[GGA-PBEsol] TiZrWN3 (titanium zirconium tungsten nitride) (P-6), fixed TiNbWN3 cell: bulk resistivity at room temperature = 28.6 micro-ohm cm
[r2SCAN+D3(BJ)-ATM] Rb3Li2I5 (rubidium lithium iodide) (Immm): heat of formation = -1.77 eV per atom
[GGA-PBEsol] SrMgSeTe (R3m): heat of formation = -1.42 eV per atom
[r²SCAN] La3SbAs2 (Immm): calculated VBM–CBM gap = 0.00 eV
[HSE] β-hafnium molybdate (C2/c), +3% strain applied along the [100] axis: calculated VBM–CBM gap = 4.44 eV
[GGA-PBEsol] Fe2Co3Ge (P-3m1), -2% uniaxial strain along [0001] (remark: without LO-TO splitting): ω_max(Γ) = 290 cm^-1
[r²SCAN] η-Hf3N2 (R-3m), at 4.5 GPa: lattice parameter a = 3.189 Å, lattice constant c = 23.16 Å, mass density = 13.77 g/cc, mean nearest-neighbour distance = 2.255 Å, Hf-site bond distance averaged over the first neighbor shell = 2.260 Å; vs experimental value: Hf3N2 (ε, R-3m) at ambient pressure: a = 3.206, c = 23.26 Å (X-ray powder diffraction)
[GGA-PBEsol] CaSiTeO6 (P312): minimum optical phonon frequency ω_min at the Γ point (imaginary modes negative) = 188.2 cm^-1, average electronic part of the relative permittivity = 3.516, average lattice thermal conductivity at 300 K = 11.66 W/m-K, lattice thermal conductivity perpendicular to the c axis at 300 K = 14.84 W/m-K, orientation-averaged phonon thermal conductivity at 300 K for isotopically pure material = 11.90 W/m-K, static refractive index n(0) averaged over directions = 1.875
[DD-RSH-CAM] LaCdAsO (P4/nmm), on the lattice of LaZnAsO: calculated Eg (direct) = 2.195 eV
[GFN1-xTB (tight binding)] InGa2BP4 (Cm): volume = 20.5 Å3/atom
[r²SCAN] intermetallic BaPdZnIn (R3m), fixed BaAuZnIn cell: mean nearest-neighbour distance = 2.913 Å, average Pd-site bond length (6 nearest neighbors) = 2.750 Å
[r²SCAN] YGe3 (yttrium germanide) (Cmcm), -1% strain applied along the [010] axis: density of states within about 0.2 eV of the Fermi energy = 0.299 states/eV per atom, E_strained − E_unstrained = 0.861 meV per atom, uniaxial stress (+ tensile, − compressive) = -1.347 GPa
[r²SCAN] SrI2 (P-62m), on the lattice of BaI2 (remark: without LO-TO splitting): ω_max(Γ) = 94 cm^-1
[MACE-MPA-0 (machine-learned potential)] Pb2HfOS3 (Immm) (remark: without LO-TO splitting): ω_max(Γ) = 444 cm^-1
[rigid-ion Morse (force field)] pyrochlore scandium disilicate: minimum optical phonon frequency ω_min at the Γ point (imaginary modes negative) = -82.60 cm^-1
[HSE] Cr4Ir3Rh (I4/mmm): incompressibility = 335 GPa